Task: estimate the r2SCAN molecular dynamics result for the recoil ejection of Mo from the surface of N-modified Mo(110) (4.8 N nm⁻² added to the bare surface) (kick along the outward normal to the Mo atom, which has 10 Mo-Mo and 2 Mo-N bonds to the surface and lies 0.94 Å below the highest atom, 0.84 nm² cell at 0 K, one trajectory after a recoil of 10.45 eV).
Answer: ΔPE at 13.08 fs 1.18 eV, ΔPE at 23.96 fs 1.95 eV, ΔPE at 37.92 fs 3.36 eV, ΔPE at 50.6 fs 4.33 eV, ΔPE at 67.28 fs 5.31 eV and ΔPE at 86.92 fs 6.38 eV

Q: What does r2SCAN give for P on Si's site with added H near the interface of Si3N4 on Si(001) (9.3 Å into the Si from interface 1) (remark: one site in one model; the passivant doesn't stay bonded at the defect; its depth differs with its charge; this method missed its lab check)?
A: The Si-H bond distance, charge state 0 is 1.593 angstrom, the harmonic-approximation Si-H stretch wavenumber ν̃ at q = 0 is 1484 cm⁻¹, the anharmonic silicon-hydrogen stretching wavenumber, charge 0 is 1351 cm⁻¹, the harmonic Si–D stretching frequency, charge state 0 is 1068 cm⁻¹ and the Si-D local vibrational mode (LVM) frequency with anharmonic correction, charge state 0 is 997 cm⁻¹.

Task: estimate the HSE06 on r2SCAN geometries result for O interstitial at the As-core 90° Shockley partial dislocation in cubic BAs in F-43m, No. 216 (Burgers vector 1/6⟨112⟩, line along ⟨110⟩, glide plane (111), core structure: glide set, with the double-period reconstruction, one defect per 13.5 Å of line) (remark: the same calculation in r2SCAN missed its lab check in Si; the clean core has a lower form, which was corrected for; the core shifts or is rebuilt, so it depends on the defects' spacing; includes the potential of a charged line, which depends on the cell).
Answer: binding energy to the dislocation (positive = attractive) at a Fermi level 0.13 eV above the VBM 2.17 eV and binding energy to the dislocation (positive = attractive) at a Fermi level 0.89 eV above the VBM 2.29 eV

Q: What does PBEsol ΔSCF on r2SCAN+rVV10 geometries give for a C atom (bonded to H and 2 C, and to Si of the surface) of intact adsorbed RuCp2 on bare (0001) face of beta-Si3N4 (coverage 0.67 per nm²) (remark: its lab check passed, but had no case like this; the surface is metastable, as it has a lower form; partly dissociated, with a bond stretched by over 18%)?
A: The binding energy Eb of the carbon 1s level with respect to the vacuum level of the surface without adsorbates (calibrated to one measured line) is 289.73 eV.

Task: estimate the HISS result for a copper substitutional on gallium in GaAs (net spin 2 μB at charge 0 and 1 μB at charge -1) (remark: such values missed their lab check).
Answer: full width at half maximum of the emission band at 0 K for electron capture at charge 0 0.11 eV and full width at half maximum of the emission band at 0 K for hole capture at charge -1 0.09 eV

Task: estimate the rev-vdW-DF2 result for solid C16H48SeSi8 (SMILES C[Si](C)(C)[Si]1([Si](C)(C)C)[Se][Si]([Si](C)(C)C)([Si](C)(C)C)[Si](C)(C)[Si]1(C)C) (molecular crystal, space group P2/c, 2 formula units per primitive cell) (remark: this method missed its lab check on differences between like compounds; this functional's sublimation energies depend on the pseudopotentials).
Answer: static-lattice sublimation energy 142.8 kJ/mol, ΔH_sub(298 K) estimated as ΔE_static − 2RT 137.8 kJ/mol, E_coh (relative to isolated molecules at the in-crystal geometry) 148.9 kJ/mol and conformational energy change from the in-crystal to the relaxed gas-phase geometry -6.1 kJ/mol

Q: What does PBEsol ΔSCF on r2SCAN geometries give for the yttrium-yttrium pair (Y_Zr–Y_Zr) in monoclinic ZrO2 (charge 0, atom: O with 1 O at 1.49 Å, 1 Zr at 2.21 Å and 1 Y at 2.23 Å, 2.2 Å from the defect) (remark: such values missed their lab check; less sure, as charge may have moved towards the hole)?
A: The O 1s core-level shift relative to the same site in the perfect crystal is 2.33 eV and the O 1s XPS chemical shift vs. the mean of all oxygen sites in the defect-free crystal is 2.11 eV.

Task: estimate the PBEsol result for ideal, defect-free fcc Cu (pulled normal to (11-1) at 0 K with the lateral lattice held and no shear, in its smallest cell, which allows no slip, tension positive).
Answer: normal stress at 0% elongation 0.1 GPa, normal stress at 3% elongation 7.4 GPa, normal stress at 6% elongation 13.2 GPa, normal stress at 9% elongation 17.8 GPa, normal stress at 12% elongation 21.2 GPa and normal stress at 15% elongation 23.6 GPa

Task: estimate the PBEsol on rescaled r2SCAN geometries result for cleavage along the (110) plane of cubic HfC in Fm-3m, No. 225 (with a stepped cut in a cell of 4.64 × 6.56 Å) (remark: not checked against measurements).
Answer: relaxed work of separation W_sep for the lowest-energy structure found with r2SCAN (both surfaces combined) 6.00 J m⁻²

Q: What does HSE06 give for the sulfur-calcium pair (S_O–Ca_Hf) in monoclinic HfO2 (charge -1, spin 1/2, on the O site with 3 Hf at a mean 2.08 Å, about C1 symmetry, nucleus: O with 2 Hf at 1.97 to 2.03 Å and 1 Ca at 2.22 Å, 3.11 Å from the atom with the most spin) (remark: this charge is never the stable one)?
A: The site-projected net spin of p character (PAW sphere) is 0.013 electrons.

Q: What does B2GP-PLYP-D3(BJ)//ωB97X-D3(BJ) give for the gas-phase dissociative ionization e⁻ + Si(OMe)3(dmp) → Si(OMe)3⁺ + dmp + 2 e⁻ (dmp: 3-dimethylaminopropyl) (remark: not checked against measurements)?
A: The 0 K thermochemical limit for the reaction is 9.94 eV.

Q: What does optB88-vdW//rev-vdW-DF2 give for the reaction SiH* → H* + Si* on Si-terminated Mo3Si(110) precovered with 4.4 Cl per nm² (1.35 nm² cell) (remark: the same calculation in rev-vdW-DF2 missed its lab check on clean surfaces' barriers)?
A: The barrier height from the adsorbed reactant to the transition state is 0.47 eV and the reverse activation barrier from the separately adsorbed products is 0.21 eV.

Task: estimate the r2SCAN result for Os in P63/mmc (in tension along [10-10], other stresses relaxed) (remark: not checked against measurements; in r2SCAN an instability sets in before the peak).
Answer: nominal tensile strain at the stress maximum 17.5 %

Task: estimate the r2SCAN molecular dynamics result for one impact of a neutral 25 eV Cl atom on bare TiN(100) (incident along the normal, aimed at a point 0.1 Å from the highest Ti atom, on a line that passes 0.10 Å from Ti 0.2 Å below the top and 0.10 Å from N 2.2 Å below the top, slab at 0 K, depths below the host's highest atom, negative above it) (remark: one trajectory, not a mean).
Answer: ΔPE at 0.7 fs -2.80 eV, ΔPE at 5.8 fs -3.44 eV, ΔPE at 10.9 fs -3.55 eV, ΔPE at 16.2 fs 4.74 eV, ΔPE at 20.3 fs 16.46 eV and ΔPE at 31.9 fs 7.36 eV

Task: estimate the r2SCAN+rVV10 result for a polar orthorhombic Hf0.5Zr0.5O2(111) thin film (space group Pca2_1) with rhodium (111) top and bottom electrodes shorted together (6 cation planes thick, ordered alloy, fcc Rh strained to fit the film, abrupt single-domain model, polarization counted from cubic fluorite, with 1/2 O removed for each outermost cation at its top interface, polarized away from the top interface, at the interface that the polarization points toward) (remark: not checked against measurements).
Answer: interlayer spacing between the last cation layer of the film and the first electrode layer 2.72 angstrom, buckling Δz of the first electrode plane 0.19 angstrom, net charge of the nearer electrode half by Bader partitioning, normalised to interface area -1.20 e/nm², ⟨q_Bader⟩ of the film's outermost O atoms -1.25 e and signed distance from the film's outermost cation plane to its outermost oxygen atom (outward positive) 0.76 angstrom

Q: What does r2SCAN+rVV10 give for the reaction SnH2* → SnH* + H* (decomposition of an adsorbed fragment; the group's H moves to a surface Ge atom that is bonded to its site) bridging neighbouring atoms of two dimers in one row (Ge and Ge) on 2×1-reconstructed Si(001) surface with its top layer of Ge, otherwise clean (2.36 nm² cell) (remark: the reference surface relaxed to a lower form)?
A: The ΔZPE of the activation barrier is -0.05 eV and the zero-point correction to the reaction energy is 0.02 eV.

Task: estimate the r2SCAN+rVV10 on rev-vdW-DF2 geometries result for an ordered monolayer of the thiol C6HF5S (R-SH → RS* + H*, R = pentafluorophenyl, H* on a surface anion) on bare AlN(10-10) (3.24 molecules per nm², 2 per cell) (remark: not checked against measurements).
Answer: energy of reaction per attached molecule starting from the unfunctionalised substrate and the gas (negative if downhill) -3.88 eV

Q: What does HSE06 ΔSCF on r2SCAN+rVV10 geometries give for a Ta atom (in C12H29N3Ta; bonded to 3 N, and to 2 O of the surface) of the adsorbed product of the step O-H* + Ta(NtBu)(NEt2)3 → O-Ta(NtBu)(NEt2)2* + HNEt2 on amorphous InGaZnO4 with a surface OH density of 6.9 nm⁻² (coverage 0.86 per nm²) (remark: not checked against measurements; one small patch, and a learned potential made the glass; the surface is metastable, as it has a lower form; the product may have lower forms; less sure for a transition metal in a compound)?
A: The core-level Ta 4f7/2 binding-energy shift (relative to Ta bonded to 4 N in gaseous Ta(NtBu)(NEt2)3) is 0.18 eV.

Q: What does rev-vdW-DF2 give for ruthenium cluster (n = 4) on a bare monoclinic-phase WO3(001) substrate (lowest form found, unreacted with the surface) (remark: the same calculation in r2SCAN+rVV10 missed its lab check; the flat form isn't level)?
A: The energy gain per atom on clustering of isolated adatoms (positive if clustering is favorable) is 1.29 eV, the energy per atom relative to the bulk metal is 2.27 eV, the binding energy per atom relative to free atoms (positive = bound) is 4.89 eV and the fragmentation energy into adsorbed clusters of 2 and 2 atoms is 2.13 eV.

Task: estimate the PBEsol result for La on Y's site next to a vacancy of Y in cubic Y2O3 in Ia-3 (in the lowest form on its migration path) (remark: a rival form or path lies close; not checked against measurements).
Answer: charge-state -3 relaxation volume, Fermi level pinned to the valence band edge 21.0 Å3 and relaxation volume ΔV_rel of the -3 charge state, Fermi energy at the conduction band edge 8.7 Å3

Q: What does r2SCAN + harmonic transition-state theory give for a Ga dangling bond (backed by three N) near the interface of SiO2 on GaN(1-100) (0.7 Å into the GaN from interface 2, total charge +1, reaction: Ga-H + H on an anion → bare Ga + H2) (remark: one path at one site in one model; only H's modes are counted; no tunnelling; not checked against measurements)?
A: The hydrogen-to-deuterium isotope effect on the backward reaction rate at 125 °C is 2.1 and the hydrogen-to-deuterium isotope effect on the backward reaction rate at 400 °C is 2.0.

Q: What does rev-vdW-DF2 give for Al(C2H5)3 adsorbed on Al/Ni-terminated NiAl(110) precovered with 2.4 acac per nm² (1.64 nm² cell, acac: acetylacetonate) (remark: this method missed its lab check on clean surfaces; the clean surface's cell may differ in width; it binds differently on the clean surface)?
A: The coverage-induced change in adsorption energy from the clean surface (positive if weaker) is 0.49 eV.

Task: estimate the RPBE on r2SCAN geometries result for one impact of a neutral 5 eV H atom on Cl-terminated Si(100)-(2×1) (one Cl per dimer atom) (incident along the normal, aimed at a point 0.1 Å from the highest Si atom, on a line that passes 0.75 Å from Cl 1.9 Å above the top and 0.10 Å from Si at the top, slab at 0 K, at the moment of the greatest force on the projectile) (remark: not checked against measurements; one trajectory, not a mean).
Answer: potential energy relative to the slab at rest and the projectile at infinity 4.09 eV

Q: What does r2SCAN ΔSCF on r2SCAN+rVV10 geometries give for a C atom (in a molecule with no bond to the surface; bonded to 3 H and O; C-O 1.39 Å; one of 3 alike) of intact adsorbed Hf(OMe)4 on trimethylsilylated α-cristobalite SiO2(101) (2.4 OSiMe3/nm², 2.4 OH/nm²) (coverage 0.61 per nm²) (remark: not checked against measurements; one of several forms of this termination)?
A: The Eb(C 1s) − Eb(1s of C bonded to 3 H and O in gaseous Hf(OMe)4) is -0.45 eV, the initial-state part of the C 1s shift (relative to C bonded to 3 H and O in gaseous Hf(OMe)4) is 0.26 eV and the final-state (screening) part of the C 1s shift (relative to C bonded to 3 H and O in gaseous Hf(OMe)4) is -0.71 eV.

Q: What does r2SCAN+rVV10//rev-vdW-DF2 give for the reaction CH* → C* + H* on Co/Si-terminated CoSi(100) precovered with 15.4 Si per nm² (1.17 nm² cell) (remark: the same calculation in rev-vdW-DF2 missed its lab check on clean surfaces' barriers; the slab's lower magnetic state isn't used)?
A: The barrier height from the adsorbed reactant to the transition state is 2.21 eV and the change in transition-state energy from the clean surface, with both energies relative to the gas is -0.70 eV.

Q: What does LC-ωPBE-D3(BJ)/SMD//B3LYP-D4 give for the Ge-Sn oxidation reaction of GeH2(OH)-SnH3 (a molecular model of GeSn) with aqueous peroxyacetic acid (3 further explicit waters, etchant at 1 mol/L, one-step oxidation) (remark: this method missed its lab check; the change with temperature is unreliable)?
A: The common logarithm of the transition-state theory (TST) rate per bond per second in 1 molar etchant at 80 °C is -8.0.

Task: estimate the r2SCAN+rVV10//rev-vdW-DF2 result for atomic H adsorbed on Al/Ir-terminated IrAl(110) precovered with 8.8 CH3 per nm² (1.02 nm² cell) (remark: the same calculation in rev-vdW-DF2 missed its lab check on clean surfaces).
Answer: formation energy with H2(g) as the reference state -0.55 eV and coverage-induced change in adsorption energy from the clean surface (positive if weaker) 0.18 eV

Q: What does HSE06 give for interstitial Ta in Al8SbAs7 in F-43m (an ordered alloy) (remark: a lower state may be missing; this method missed its lab check on levels)?
A: The ZPL (h⁺ capture at q = +1) is 0.89 eV, the relaxation energy for hole capture in charge state +1 is 0.15 eV, the mean phonon energy Eph for capture of a hole by the +1 charge state is 40 meV, the lower limit of the Huang-Rhys parameter for hole capture at q = +1 is 3.8, the classical energy barrier for hole capture by multiphonon emission at charge +1 is 0.90 eV and the PL peak position for radiative hole capture by the +1 charge state is 0.74 eV.

Task: estimate the LC-ωPBE-D3(BJ)/SMD//B3LYP-D4 result for oxidation of the Si-C bond of Si(OSiH3)2(OH)-CH3 (model cluster, low-k organosilicate) by aqueous HO2⁻ (3 further explicit waters, etchant at 1 mol/L, multistep oxidation) (remark: this method missed its lab check; the change with temperature is unreliable).
Answer: common logarithm of the transition-state theory (TST) rate per bond per second in 1 molar etchant at 80 °C -11.5

Task: estimate the RPBE on r2SCAN geometries result for Zn on Cu's site in amorphous Cu50Ta50 (mean over sites) (remark: not checked against measurements; a learned potential made the glass; only 2 sites gave a value).
Answer: ΔE_sub, reference: bulk Zn, bulk Cu -0.02 eV

Q: What does ωB97M-V/SMD//B3LYP-D4 give for the third transition state in the aqueous cleavage of the Si-N bond of Si(CH3)(NH2)2-NHSiH3 (a cluster model of SiCN) by HO2⁻ (keeping its O-O bond) (3 further explicit waters, etchant at 1 mol/L, associative path; at this point: Si-N breaks)?
A: The Wiberg bond index (WBI) for the Si-N bond to the departing group is 0.17, the IAO-derived charge of the silicon center is 1.68 e and the partial charge on the leaving nitrogen from intrinsic atomic orbital analysis is -1.00 e.

Q: What does r2SCAN on HSE06 geometries give for a manganese substitutional on lanthanum in hexagonal La2O3 (charge -1, spin 5/2, about C3v symmetry, nucleus: Mn with 4 O at 2.08 to 2.15 Å, part of the defect and with the most spin)?
A: The atomic spin population (Voronoi partitioning) is 4.593 electrons.